## Si3CGe2 (space group P3m1), P substituting for Ge (site 2 of 2), 12.5% P
r2SCAN results
electronic DOS in a window of about ±0.4 eV centered on the Fermi energy: 0.159 states/eV per atom